Relaxed structures from a DFT study of the reaction O-H* + Ta(NtBu)(NMe2)3 → O-Ta(NtBu)(NMe2)2* + HNMe2 (first ligand exchange) on hydroxylated α-Al2O3(0001), with 15.3 bridging OH per nm²

They can include metastable forms, forms that only their symmetry keeps from distorting, and reference structures, such as a clean host or a free molecule. Many lattices were held, and may come from another functional. Learned potentials proposed many of the starting structures, and made any amorphous part.

A free molecule (10 C, 27 H, 4 N and 1 Ta atoms), relaxed in r2SCAN+rVV10:
42
pbc="F F F"
Ta 0.172 0.506 0.29
C -2.361 -2.453 -0.75
C -1.12 -1.854 -1.424
C 0.023 -2.877 -1.394
C -1.45 -1.489 -2.877
N -0.726 -0.668 -0.718
H -2.141 -2.703 0.292
H -2.683 -3.363 -1.265
H -3.185 -1.735 -0.766
H -0.247 -3.792 -1.932
H 0.262 -3.138 -0.359
H 0.919 -2.453 -1.854
H -0.567 -1.073 -3.369
H -1.775 -2.372 -3.437
H -2.248 -0.743 -2.907
C 1.974 -1.107 2.116
N 1.922 -0.156 1.02
C 3.201 -0.048 0.345
H 2.717 -0.8 2.869
H 1.002 -1.177 2.612
H 2.252 -2.115 1.77
H 3.143 0.67 -0.476
H 3.528 -1.015 -0.07
H 3.986 0.291 1.04
C 1.225 3.204 -0.276
N 0.582 2.053 -0.886
C 0.213 2.306 -2.264
H 1.51 2.991 0.762
H 0.569 4.087 -0.272
H 2.145 3.475 -0.815
H -0.29 1.433 -2.679
H -0.461 3.172 -2.344
H 1.101 2.526 -2.875
C -2.376 0.509 2.09
N -1 0.897 1.852
C -0.501 1.772 2.9
H -2.72 -0.147 1.292
H -2.476 -0.02 3.05
H -3.038 1.388 2.132
H 0.556 2.013 2.74
H -1.063 2.717 2.952
H -0.576 1.287 3.886

A slab (49 Al, 10 C, 48 H, 4 N, 84 O and 1 Ta atoms), relaxed in r2SCAN+rVV10 with the first 35 atoms held:
196
Lattice="12.5758 0 0 -6.2879 10.891 0 0 0 27.5" pbc="T T F"
Al 0.001 0 6
Al 8.085 1.556 6
Al 3.594 3.112 6
Al -0.897 4.668 6
Al 7.187 6.224 6
Al 2.696 7.78 6
Al -1.796 9.335 6
O 11.002 0.59 6.137
O 1.299 1.069 6.137
O 3.871 1.453 6.137
O 6.511 2.146 6.137
O 9.383 2.625 6.137
O -0.621 3.009 6.137
O 2.019 3.702 6.137
O 4.892 4.181 6.137
O 7.464 4.565 6.137
O -2.472 5.258 6.137
O 0.401 5.737 6.137
O 2.972 6.121 6.137
O 5.612 6.814 6.137
O -4.091 7.293 6.137
O -1.519 7.677 6.137
O 1.121 8.369 6.137
O 3.994 8.848 6.137
O 6.565 9.233 6.137
O -3.37 9.925 6.137
O -0.498 10.404 6.137
O 2.074 10.789 6.137
Al 5.391 1.038 7.002
Al 0.899 2.594 7.002
Al 8.984 4.149 7.002
Al 4.492 5.705 7.002
Al 0.001 7.261 7.002
Al -4.491 8.817 7.002
Al 3.594 10.373 7.002
Al 2.696 0.52 7.279
Al 10.781 2.075 7.279
Al 6.288 3.631 7.279
Al 1.798 5.187 7.28
Al -2.695 6.742 7.278
Al 5.391 8.299 7.28
Al 0.9 9.855 7.278
O 4.278 0.065 8.281
O 6.788 0.556 8.278
O 9.601 0.932 8.277
O -0.213 1.625 8.28
O 2.298 2.116 8.276
O 5.108 2.486 8.277
O 7.87 3.176 8.277
O 10.38 3.67 8.274
O 0.617 4.049 8.281
O 3.377 4.735 8.281
O 5.888 5.226 8.273
O 8.699 5.599 8.275
O -1.112 6.289 8.279
O 1.397 6.784 8.276
O 4.205 7.152 8.28
O 6.969 7.848 8.276
O -3.095 8.338 8.275
O -0.282 8.71 8.28
O 2.479 9.402 8.277
O 4.994 9.898 8.276
O -4.772 10.269 8.279
Al 8.089 1.553 9.149
Al 7.183 6.222 9.145
Al 2.694 7.781 9.147
Al -1.8 9.331 9.15
Al 0.006 0.003 9.155
Al 3.597 3.109 9.151
Al -0.899 4.666 9.15
Al 5.39 1.032 9.608
Al 0.901 2.598 9.611
Al 8.979 4.147 9.604
Al 4.483 5.707 9.611
Al -0.002 7.265 9.601
Al -4.495 8.823 9.607
Al 3.601 10.375 9.605
O 3.821 8.742 10.445
O 8.367 0.121 10.456
O 11.192 0.484 10.468
O 1.119 0.968 10.467
O 3.876 1.675 10.463
O 6.699 2.029 10.461
O 9.197 2.519 10.462
O -0.621 3.242 10.454
O 2.21 3.589 10.465
O 4.708 4.074 10.459
O 7.461 4.786 10.453
O -2.287 5.143 10.46
O 0.215 5.66 10.484
O 2.951 6.338 10.473
O 5.798 6.702 10.457
O 8.288 7.185 10.452
O -1.533 7.887 10.455
O 1.317 8.249 10.47
O 6.57 9.463 10.465
O -3.18 9.812 10.464
O -0.679 10.284 10.466
Al 2.708 0.517 11.389
Al 10.784 2.083 11.383
Al 6.293 3.624 11.374
Al 1.792 5.177 11.412
Al -2.728 6.727 11.363
Al 5.405 8.304 11.404
Al 0.915 9.846 11.377
Al -0.013 0.03 11.727
Al 8.064 1.567 11.717
Al 3.576 3.143 11.718
Al -0.904 4.696 11.72
Al 7.146 6.242 11.711
Al 2.742 7.799 11.707
Al -1.803 9.34 11.717
O 4.258 7.324 12.518
O -0.249 8.803 12.537
O 6.926 0.425 12.579
H 4.849 0.577 12.644
O 9.607 1.107 12.567
O -0.415 1.561 12.624
O 2.467 2.003 12.615
H 0.332 2.186 12.643
O 5.115 2.655 12.562
O 7.659 3.087 12.624
O -2.038 3.565 12.603
H 8.415 3.703 12.646
O 0.631 4.269 12.556
O 3.181 4.684 12.608
O 6.041 5.097 12.596
H 3.922 5.318 12.588
O 8.681 5.756 12.554
O -1.387 6.204 12.639
H -0.789 6.964 12.627
O 6.785 7.77 12.623
O -2.956 8.223 12.585
H 7.548 8.374 12.633
O 2.302 9.327 12.599
O 5.144 9.793 12.601
H 3.05 9.952 12.62
O -4.758 10.448 12.57
O -2.199 10.859 12.629
H 0.824 7.308 12.665
O 1.622 6.758 12.787
H 7.255 0.137 13.434
H 2.881 1.715 13.434
H -1.625 3.278 13.423
H 6.458 4.806 13.411
H 5.48 9.47 13.442
H 9.764 1.385 13.47
H 5.304 2.914 13.465
H 0.831 4.545 13.495
H 8.861 6.024 13.455
H 4.2 7.421 13.496
H -2.642 7.974 13.458
H -0.023 8.814 13.509
H -4.604 10.719 13.476
H 4.293 5.193 14.742
H -1.074 5.313 14.881
H 1.879 9.908 14.971
N 0.981 4.909 15.125
H 5.626 6.288 15.093
N 0.417 8.404 15.117
N 3.727 7.175 15.181
H 1.474 2.878 15.279
H -0.682 3.647 15.312
Ta 1.719 6.808 15.342
H 0.236 10.493 15.312
H 2.849 3.973 15.407
C 4.601 6.021 15.385
H -1.58 9.006 15.408
C -0.413 4.699 15.499
H -1.318 7.253 15.474
C 0.963 9.694 15.53
H 5.267 8.54 15.604
C 1.802 3.846 15.686
C -0.886 8.22 15.747
H 3.633 9.195 15.794
C 4.245 8.303 15.94
H 4.611 5.693 16.438
H -0.601 4.899 16.565
H 1.178 9.731 16.61
H 1.73 3.806 16.785
H -0.823 8.265 16.846
H 4.286 8.088 17.02
N 1.678 6.814 17.13
H 2.993 5.033 18.627
C 1.678 6.76 18.561
H 0.465 4.963 18.707
H -0.471 6.469 18.696
H 3.838 6.585 18.75
H 0.744 8.703 18.839
H 2.514 8.753 18.779
C 0.444 5.996 19.064
C 2.941 6.038 19.054
C 1.656 8.182 19.143
H 2.942 5.954 20.146
H 0.413 5.984 20.158
H 1.692 8.157 20.236

A slab (49 Al, 10 C, 48 H, 4 N, 84 O and 1 Ta atoms), relaxed in r2SCAN+rVV10 with the first 35 atoms held:
196
Lattice="12.5758 0 0 -6.2879 10.891 0 0 0 27.5" pbc="T T F"
Al 0.001 0 6
Al 8.085 1.556 6
Al 3.594 3.112 6
Al -0.897 4.668 6
Al 7.187 6.224 6
Al 2.696 7.78 6
Al -1.796 9.335 6
O 11.002 0.59 6.137
O 1.299 1.069 6.137
O 3.871 1.453 6.137
O 6.511 2.146 6.137
O 9.383 2.625 6.137
O -0.621 3.009 6.137
O 2.019 3.702 6.137
O 4.892 4.181 6.137
O 7.464 4.565 6.137
O -2.472 5.258 6.137
O 0.401 5.737 6.137
O 2.972 6.121 6.137
O 5.612 6.814 6.137
O -4.091 7.293 6.137
O -1.519 7.677 6.137
O 1.121 8.369 6.137
O 3.994 8.848 6.137
O 6.565 9.233 6.137
O -3.37 9.925 6.137
O -0.498 10.404 6.137
O 2.074 10.789 6.137
Al 5.391 1.038 7.002
Al 0.899 2.594 7.002
Al 8.984 4.149 7.002
Al 4.492 5.705 7.002
Al 0.001 7.261 7.002
Al -4.491 8.817 7.002
Al 3.594 10.373 7.002
Al 2.695 0.516 7.273
Al 10.779 2.076 7.278
Al 6.292 3.632 7.277
Al 1.797 5.191 7.28
Al -2.694 6.742 7.277
Al 5.388 8.297 7.285
Al 0.902 9.855 7.281
O 4.281 0.066 8.275
O 6.793 0.562 8.278
O 9.602 0.933 8.277
O -0.215 1.617 8.276
O 2.3 2.103 8.263
O 5.115 2.484 8.272
O 7.874 3.18 8.277
O 10.386 3.674 8.277
O 0.62 4.041 8.273
O 3.373 4.734 8.291
O 5.887 5.225 8.271
O 8.702 5.602 8.275
O -1.116 6.296 8.268
O 1.405 6.797 8.284
O 4.195 7.146 8.3
O 6.967 7.846 8.274
O -3.096 8.341 8.271
O -0.276 8.715 8.286
O 2.469 9.402 8.294
O 4.986 9.892 8.277
O -4.777 10.265 8.274
Al 8.097 1.562 9.15
Al 3.605 3.09 9.133
Al 7.183 6.221 9.144
Al -1.801 9.337 9.143
Al -0.893 4.675 9.153
Al 2.691 7.79 9.201
Al 6.284 10.88 9.153
Al 5.408 1.033 9.606
Al 0.884 2.567 9.583
Al 8.994 4.162 9.609
Al 4.483 5.708 9.616
Al -0.005 7.279 9.6
Al -4.502 8.823 9.604
Al 3.594 10.371 9.617
O 2.225 3.522 10.421
O 0.224 5.657 10.41
O 8.291 7.192 10.449
O -1.532 7.912 10.448
O 8.366 0.132 10.464
O 11.19 0.493 10.467
O 1.113 0.956 10.452
O 3.891 1.668 10.456
O 6.71 2.039 10.462
O 9.211 2.534 10.464
O -0.595 3.25 10.459
O 4.715 4.068 10.451
O 7.469 4.794 10.451
O -2.273 5.156 10.466
O 2.913 6.324 10.525
O 5.797 6.699 10.451
O 3.789 8.737 10.463
O 6.556 9.458 10.457
O -3.185 9.823 10.45
O -0.673 10.3 10.464
O 1.293 8.22 10.552
Al 1.8 5.044 11.253
Al 2.698 0.522 11.369
Al 10.806 2.114 11.386
Al 6.309 3.635 11.372
Al -2.714 6.751 11.364
Al 5.372 8.301 11.395
Al 0.912 9.862 11.394
Al 12.552 0.026 11.721
Al 8.083 1.586 11.718
Al 3.613 3.122 11.71
Al -0.86 4.756 11.743
Al 7.154 6.258 11.71
Al -1.822 9.365 11.701
Al 2.661 7.764 11.859
H 3.931 5.305 12.544
O 4.257 7.333 12.512
O 6.948 0.455 12.609
H 4.824 0.61 12.639
O 9.63 1.147 12.572
O -0.388 1.571 12.621
O 2.446 2.02 12.576
H 0.395 2.151 12.62
O 5.138 2.648 12.563
O 7.676 3.109 12.621
O -1.976 3.599 12.619
H 8.422 3.735 12.642
O 0.687 4.564 12.567
O 3.194 4.668 12.564
O 6.045 5.107 12.588
O 8.697 5.773 12.551
O -1.359 6.29 12.608
H -0.695 7.001 12.638
O 6.774 7.781 12.614
O -2.975 8.255 12.58
H 7.534 8.389 12.62
O -0.286 8.875 12.561
O 2.305 9.377 12.614
O 5.127 9.804 12.586
H 3.081 9.967 12.595
O -4.762 10.452 12.55
O -2.218 10.885 12.619
H 1.174 6.157 13.145
H 7.347 0.176 13.438
H 2.809 1.721 13.414
H -1.544 3.302 13.425
H 6.446 4.829 13.416
O 1.775 6.91 13.363
H -2.619 7.97 13.425
H 5.427 9.482 13.439
H 9.775 1.434 13.475
H 5.328 2.904 13.466
H 8.878 6.026 13.457
H 4.331 7.338 13.506
H -0.183 9.146 13.475
H -4.58 10.651 13.469
H 1.048 4.538 13.919
H 1.375 9.085 14.522
H 1.331 2.519 15.012
N 1.21 4.62 15.021
H 6.207 6.679 14.962
H 2.895 3.371 15.051
H -0.714 5.473 15.092
H 5.08 5.335 15.245
N 4.192 7.24 15.169
H 3.711 9.295 15.238
C 1.87 3.379 15.431
H -0.666 3.73 15.443
H 5.444 8.924 15.352
H -0.185 9.32 15.402
C 5.307 6.373 15.516
Ta 2.302 6.483 15.529
C 0.899 9.13 15.506
C -0.144 4.687 15.595
C 4.438 8.591 15.656
H 1.315 9.998 16.044
N 1.143 7.91 16.254
H 1.893 3.302 16.519
H 5.521 6.399 16.596
H -0.103 4.884 16.672
H 4.403 8.656 16.757
N 2.707 5.756 17.121
H 3.792 3.294 17.625
C 0.616 8.03 17.6
H -0.462 8.25 17.572
H 5.057 4.529 17.715
H 1.103 8.856 18.144
C 4.175 4.128 18.218
H 0.773 7.107 18.151
C 3.107 5.219 18.39
H 1.46 3.797 18.564
H 4.568 6.787 18.744
C 1.904 4.617 19.135
H 4.483 3.739 19.194
C 3.694 6.358 19.241
H 1.131 5.371 19.303
H 2.955 7.153 19.373
H 2.212 4.225 20.109
H 3.996 5.994 20.228

A slab (49 Al, 10 C, 48 H, 4 N, 84 O and 1 Ta atoms), relaxed in r2SCAN+rVV10 with the first 35 atoms held:
196
Lattice="12.5758 0 0 -6.2879 10.891 0 0 0 27.5" pbc="T T F"
Al 0.001 0 6
Al 8.085 1.556 6
Al 3.594 3.112 6
Al -0.897 4.668 6
Al 7.187 6.224 6
Al 2.696 7.78 6
Al -1.796 9.335 6
O 11.002 0.59 6.137
O 1.299 1.069 6.137
O 3.871 1.453 6.137
O 6.511 2.146 6.137
O 9.383 2.625 6.137
O -0.621 3.009 6.137
O 2.019 3.702 6.137
O 4.892 4.181 6.137
O 7.464 4.565 6.137
O -2.472 5.258 6.137
O 0.401 5.737 6.137
O 2.972 6.121 6.137
O 5.612 6.814 6.137
O -4.091 7.293 6.137
O -1.519 7.677 6.137
O 1.121 8.369 6.137
O 3.994 8.848 6.137
O 6.565 9.233 6.137
O -3.37 9.925 6.137
O -0.498 10.404 6.137
O 2.074 10.789 6.137
Al 5.391 1.038 7.002
Al 0.899 2.594 7.002
Al 8.984 4.149 7.002
Al 4.492 5.705 7.002
Al 0.001 7.261 7.002
Al -4.491 8.817 7.002
Al 3.594 10.373 7.002
Al 2.696 0.519 7.278
Al 10.78 2.076 7.279
Al 6.288 3.63 7.279
Al 1.797 5.187 7.28
Al -2.693 6.742 7.279
Al 5.389 8.3 7.278
Al 0.9 9.854 7.279
O 4.278 0.065 8.278
O 6.787 0.562 8.278
O 9.597 0.934 8.276
O -0.214 1.623 8.277
O 2.297 2.115 8.274
O 5.107 2.489 8.279
O 7.865 3.181 8.283
O 10.378 3.672 8.277
O 0.616 4.044 8.279
O 3.379 4.733 8.278
O 5.888 5.226 8.279
O 8.698 5.598 8.28
O -1.112 6.288 8.281
O 1.401 6.781 8.28
O 4.208 7.154 8.279
O 6.971 7.846 8.278
O -3.091 8.336 8.274
O -0.279 8.709 8.277
O 2.478 9.404 8.278
O 4.991 9.895 8.273
O -4.772 10.267 8.275
Al 0.001 0 9.147
Al 3.594 3.11 9.145
Al 7.184 6.224 9.146
Al -1.791 9.33 9.146
Al 8.085 1.557 9.152
Al -0.899 4.664 9.155
Al 2.697 7.782 9.155
Al 5.39 1.033 9.606
Al 0.895 2.595 9.606
Al 8.976 4.155 9.611
Al 4.49 5.706 9.605
Al 0.006 7.257 9.61
Al -4.49 8.817 9.602
Al 3.589 10.378 9.606
O 6.568 9.466 10.449
O 8.359 0.13 10.46
O 11.186 0.484 10.456
O 1.116 0.964 10.46
O 3.866 1.667 10.454
O 6.683 2.037 10.474
O 9.189 2.525 10.463
O -0.626 3.233 10.455
O 2.21 3.585 10.462
O 4.695 4.077 10.473
O 7.449 4.794 10.473
O -2.287 5.143 10.471
O 0.217 5.627 10.47
O 2.977 6.329 10.47
O 5.796 6.709 10.465
O 8.307 7.184 10.453
O -1.514 7.896 10.46
O 1.314 8.247 10.469
O 3.804 8.745 10.452
O -3.181 9.803 10.457
O -0.676 10.292 10.458
Al 2.696 0.498 11.38
Al 10.776 2.077 11.378
Al 6.269 3.629 11.396
Al 1.801 5.18 11.39
Al -2.685 6.735 11.384
Al 5.394 8.33 11.377
Al 0.914 9.848 11.386
Al -0.016 0.027 11.717
Al 8.054 1.59 11.722
Al 3.556 3.087 11.706
Al -0.901 4.684 11.732
Al 7.179 6.261 11.702
Al 2.702 7.786 11.728
Al -1.805 9.345 11.709
O 0.647 4.208 12.547
O 6.942 0.446 12.609
H 4.825 0.6 12.605
O 9.597 1.122 12.567
O -0.418 1.555 12.601
O 2.442 1.97 12.607
H 0.336 2.172 12.587
O 5.095 2.686 12.587
O 7.646 3.129 12.611
O -2.041 3.561 12.606
H 8.398 3.748 12.635
O 5.976 5.176 12.608
O 8.697 5.766 12.569
O -1.318 6.206 12.629
O 1.58 6.655 12.61
O 4.251 7.448 12.605
O 6.787 7.788 12.591
O -2.932 8.217 12.601
H 7.536 8.41 12.624
O -0.268 8.879 12.57
O 2.284 9.32 12.611
O 5.127 9.812 12.573
H 3.047 9.926 12.637
O -4.766 10.422 12.557
O -2.212 10.869 12.597
O 3.163 4.594 12.679
H 4.015 5.053 12.681
H -0.564 6.822 12.658
H 4.646 6.602 12.836
H 7.337 0.167 13.44
H 2.855 1.73 13.443
H -1.663 3.272 13.442
H -2.53 7.931 13.427
H 5.393 9.45 13.422
H 9.76 1.377 13.476
H 5.104 2.935 13.523
H 0.937 4.25 13.469
H 6.306 4.875 13.463
H 8.854 6.046 13.472
H 1.949 6.373 13.451
H -0.119 9.171 13.47
H -4.595 10.686 13.462
H 5.092 0.777 14.649
H 5.808 7.175 14.631
H 0.094 2.438 14.69
H 3.453 8.125 14.741
H 6.897 2.589 14.845
H -0.548 4.891 14.976
H 1.651 1.92 15.354
C 0.822 2.619 15.491
N 1.312 3.989 15.499
H 6.116 5.661 15.524
C 5.536 6.587 15.517
N 4.114 6.284 15.56
C 3.319 7.503 15.634
C 4.965 0.808 15.731
N 4.401 3.181 15.71
H 2.25 7.27 15.717
C 0.223 4.921 15.762
H 0.586 5.953 15.804
C 6.748 2.551 15.928
Ta 3.22 4.545 15.896
H 3.927 0.549 15.961
H 5.614 0.047 16.181
H 7.439 1.808 16.344
C 5.298 2.198 16.284
H 7.011 3.527 16.35
H 0.327 2.376 16.446
H 5.826 7.167 16.408
H 3.592 8.09 16.526
H -0.263 4.7 16.726
C 5.14 2.179 17.809
N 2.949 4.849 17.852
H 1.525 3.305 18.046
H 4.116 1.902 18.078
H 4.385 6.366 18.103
H 5.349 3.167 18.227
H 5.824 1.454 18.262
C 2.117 3.981 18.666
C 3.76 5.702 18.699
H 1.425 4.574 19.283
H 2.723 3.37 19.353
H 4.417 5.11 19.358
H 3.122 6.317 19.352

A slab (49 Al, 10 C, 48 H, 4 N, 84 O and 1 Ta atoms), relaxed in r2SCAN+rVV10 with the first 35 atoms held:
196
Lattice="12.5758 0 0 -6.2879 10.891 0 0 0 27.5" pbc="T T F"
Al 0.001 0 6
Al 8.085 1.556 6
Al 3.594 3.112 6
Al -0.897 4.668 6
Al 7.187 6.224 6
Al 2.696 7.78 6
Al -1.796 9.335 6
O 11.002 0.59 6.137
O 1.299 1.069 6.137
O 3.871 1.453 6.137
O 6.511 2.146 6.137
O 9.383 2.625 6.137
O -0.621 3.009 6.137
O 2.019 3.702 6.137
O 4.892 4.181 6.137
O 7.464 4.565 6.137
O -2.472 5.258 6.137
O 0.401 5.737 6.137
O 2.972 6.121 6.137
O 5.612 6.814 6.137
O -4.091 7.293 6.137
O -1.519 7.677 6.137
O 1.121 8.369 6.137
O 3.994 8.848 6.137
O 6.565 9.233 6.137
O -3.37 9.925 6.137
O -0.498 10.404 6.137
O 2.074 10.789 6.137
Al 5.391 1.038 7.002
Al 0.899 2.594 7.002
Al 8.984 4.149 7.002
Al 4.492 5.705 7.002
Al 0.001 7.261 7.002
Al -4.491 8.817 7.002
Al 3.594 10.373 7.002
Al 2.696 0.519 7.278
Al 10.78 2.075 7.279
Al 6.288 3.63 7.278
Al 1.797 5.187 7.28
Al -2.693 6.742 7.28
Al 5.389 8.3 7.279
Al 0.9 9.854 7.279
O 4.278 0.064 8.279
O 6.788 0.56 8.277
O 9.597 0.934 8.277
O -0.215 1.622 8.278
O 2.296 2.113 8.273
O 5.106 2.487 8.277
O 7.867 3.181 8.282
O 10.379 3.672 8.278
O 0.615 4.043 8.278
O 3.378 4.733 8.276
O 5.889 5.227 8.278
O 8.698 5.599 8.28
O -1.113 6.288 8.281
O 1.4 6.781 8.279
O 4.208 7.154 8.279
O 6.971 7.847 8.278
O -3.091 8.337 8.275
O -0.279 8.709 8.278
O 2.478 9.403 8.279
O 4.991 9.895 8.275
O -4.772 10.267 8.277
Al 3.592 3.11 9.142
Al 7.185 6.226 9.144
Al -1.79 9.33 9.148
Al 0.001 -0.001 9.151
Al 8.086 1.556 9.151
Al -0.897 4.665 9.155
Al 2.696 7.781 9.157
Al 5.389 1.033 9.605
Al 0.893 2.592 9.607
Al 8.979 4.154 9.609
Al 4.487 5.708 9.604
Al 0.006 7.256 9.61
Al -4.49 8.82 9.603
Al 3.59 10.377 9.608
O 8.36 0.128 10.46
O 11.187 0.483 10.459
O 1.115 0.962 10.463
O 3.865 1.666 10.455
O 6.691 2.036 10.462
O 9.188 2.526 10.465
O -0.626 3.233 10.457
O 2.205 3.582 10.458
O 4.697 4.076 10.461
O 7.453 4.796 10.47
O -2.287 5.145 10.469
O 0.216 5.627 10.47
O 2.975 6.33 10.468
O 5.796 6.709 10.466
O 8.306 7.187 10.454
O -1.514 7.897 10.46
O 1.313 8.245 10.471
O 3.804 8.745 10.455
O 6.568 9.465 10.452
O -3.179 9.805 10.463
O -0.677 10.294 10.463
Al 2.697 0.498 11.385
Al 10.776 2.077 11.382
Al 6.275 3.633 11.37
Al 1.799 5.175 11.396
Al -2.686 6.737 11.382
Al 5.393 8.331 11.381
Al 0.916 9.846 11.383
Al -0.017 0.03 11.722
Al 8.053 1.59 11.721
Al 3.554 3.091 11.702
Al -0.903 4.684 11.729
Al 7.178 6.265 11.7
Al 2.7 7.778 11.732
Al -1.805 9.346 11.714
O 5.111 2.675 12.54
O 6.94 0.444 12.609
H 4.84 0.584 12.625
O 9.594 1.12 12.566
O -0.424 1.553 12.612
O 2.441 1.968 12.602
H 0.322 2.18 12.623
O 7.635 3.127 12.618
O -2.052 3.564 12.599
H 8.392 3.74 12.643
O 0.634 4.211 12.564
O 5.978 5.176 12.607
O 8.694 5.768 12.57
O -1.32 6.209 12.626
O 1.586 6.647 12.623
O 4.253 7.436 12.61
O 6.782 7.784 12.601
O -2.932 8.216 12.604
H 7.529 8.408 12.633
O -0.265 8.874 12.567
O 2.285 9.317 12.612
O 5.127 9.809 12.577
H 3.05 9.92 12.634
O -4.765 10.422 12.56
O -2.208 10.866 12.622
O 3.149 4.583 12.651
H 3.99 5.05 12.722
H -0.563 6.821 12.655
H 4.661 6.583 12.792
H 7.349 0.161 13.433
H 2.828 1.726 13.448
H -1.681 3.286 13.441
H 1.973 6.334 13.448
H -2.528 7.93 13.427
H 5.396 9.442 13.423
H 9.772 1.363 13.475
H 5.269 2.85 13.469
H 0.884 4.344 13.492
H 6.342 4.885 13.45
H 8.845 6.066 13.469
H -0.107 9.161 13.467
H -4.601 10.677 13.468
H 3.389 8.024 14.673
H 4.876 1.374 14.817
H -0.265 2.774 14.78
H 5.561 6.909 14.802
H -0.756 5.239 14.934
H 1.32 2.204 15.295
H 6.125 2.545 15.33
C 0.517 2.901 15.541
N 1.025 4.266 15.569
H 2.035 7.451 15.641
C 3.126 7.576 15.638
C 5.496 1.708 15.653
C -0.066 5.209 15.791
N 3.807 6.301 15.829
C 5.25 6.464 15.758
H 6.16 0.879 15.92
H 5.743 5.497 15.883
H 0.313 6.232 15.91
H 3.084 0.659 16.379
H 3.381 8.289 16.44
H 0.085 2.608 16.513
N 3.811 3.247 16.523
Ta 2.788 4.711 16.474
H 5.607 7.131 16.56
H -0.642 4.959 16.697
C 4.628 2.108 16.85
C 3.729 0.921 17.223
H 4.327 0.042 17.484
H 6.183 3.309 17.767
H 1.724 7.036 17.895
C 5.541 2.463 18.031
H 3.091 1.172 18.075
H 6.177 1.614 18.301
N 2.289 5.054 18.37
C 1.814 6.37 18.759
H 4.95 2.746 18.905
H 2.724 3.185 19.204
H 0.826 6.313 19.238
C 2.396 4.176 19.515
H 2.503 6.852 19.471
H 1.427 4.074 20.027
H 3.115 4.565 20.254
